Calculated properties

formula  symmetry  method  ΔE<sub>f</sub> [eV atom⁻¹]  experiment
Li<sub>2</sub>SiF<sub>6</sub>  P312  r²SCAN  -3.36  Li2SiF6 (P321): formation enthalpy = -2880 kJ/mol (298.15 K)
TbBS<sub>3</sub>  Pna2<sub>1</sub>  r²SCAN  -1.44  -
GaSr<sub>2</sub>GeN  P2<sub>1</sub>/m  HSE06  -0.68  -
CsAu3Te2  P-3m1  r²SCAN  -0.45  -